HSE06 on r2SCAN geometries run on amorphous In-Ga mixed oxide with a molar In-to-Ga ratio of 1:2, O atom (bonded to 2 In and 2 Ga; 2.55 Å from the defect) at an O vacancy (charge +2; the missing O was bonded to 1 In and 2 Ga; nearest metals Ga at 2.1 Å, Ga at 2.4 Å, Ga at 2.8 Å, In at 3.2 Å and Ga at 3.4 Å) (remark: such values missed their lab check; a learned potential made the glass; includes a lasting rearrangement of the glass) finished: ¹⁷O quadrupolar coupling constant C_Q = -3.71 MHz
r²SCAN run on a-In–Ga–Zn–O with cation ratio In:Ga:Zn = 1:4:1, O atom (bonded to 3 Ga at 1.83 to 1.94 Å), melt-quench model no. 8, without defects (remark: such values missed their lab check; a learned potential made the glass) finished: ¹⁷O quadrupolar coupling constant C_Q = 5.86 MHz, asymmetry parameter of the nuclear quadrupole interaction = 0.28
LAK on r2SCAN geometries run on a-In–Ga–Zn–O with cation ratio In:Ga:Zn = 2:3:1, O atom (bonded to 1 In and 3 Ga; 3.08 Å from the defect) at an O vacancy (charge 0; the missing O was bonded to 2 In and 1 Ga; nearest metals Ga at 1.5 Å, In at 2.4 Å, In at 2.5 Å, Zn at 2.9 Å and Ga at 2.9 Å) (remark: such values missed their lab check; a learned potential made the glass) finished: ¹⁷O quadrupolar coupling constant C_Q = -2.24 MHz
r²SCAN run on amorphous In-Ga mixed oxide with a molar In-to-Ga ratio of 3:1, O atom (bonded to 3 In and 1 Ga; 2.88 Å from the defect) at an O vacancy (charge +2; the missing O was bonded to 4 In; nearest metals In at 2.5 Å, In at 2.6 Å, In at 2.7 Å, In at 2.8 Å and Ga at 2.9 Å) (remark: such values missed their lab check; a learned potential made the glass; the sign means little, as η is near 1) finished: ¹⁷O quadrupolar coupling constant C_Q = -3.07 MHz, asymmetry parameter of the nuclear quadrupole interaction = 0.95
r²SCAN run on a-Ga₂O₃, O atom (bonded to 3 Ga; 3.26 Å from the defect) at an O vacancy (charge 0; the missing O was bonded to 3 Ga; nearest metals Ga at 1.4 Å, Ga at 1.7 Å, Ga at 2.3 Å, Ga at 3.0 Å and Ga at 3.6 Å) (remark: such values missed their lab check; a learned potential made the glass) finished: ¹⁷O quadrupolar coupling constant C_Q = 6.19 MHz, asymmetry parameter of the nuclear quadrupole interaction = 0.11
r²SCAN run on a-In–Ga–Zn–O with cation ratio In:Ga:Zn = 3:2:1, O atom (bonded to 3 In at 2.05 to 2.11 Å), melt-quench model no. 4, without defects (remark: such values missed their lab check; a learned potential made the glass) finished: ¹⁷O quadrupolar coupling constant C_Q = 2.15 MHz, asymmetry parameter of the nuclear quadrupole interaction = 0.77
HSE06 on r2SCAN geometries run on amorphous In-Ga mixed oxide with a molar In-to-Ga ratio of 1:5, O atom (bonded to 1 In and 2 Ga; 2.86 Å from the defect) at an O vacancy (charge +2; the missing O was bonded to 1 In and 2 Ga; nearest metals Ga at 2.2 Å, Ga at 2.4 Å, Ga at 2.8 Å, Ga at 2.8 Å and In at 2.9 Å) (remark: such values missed their lab check; a learned potential made the glass; the sign means little, as η is near 1) finished: ¹⁷O quadrupolar coupling constant C_Q = 4.88 MHz
HSE06 on r2SCAN geometries run on amorphous Ga-Zn mixed oxide with a molar Ga-to-Zn ratio of 5:1, O atom (bonded to 3 Ga at 1.86 to 1.89 Å), melt-quench model no. 8, without defects (remark: such values missed their lab check; a learned potential made the glass) finished: ¹⁷O quadrupolar coupling constant C_Q = 5.75 MHz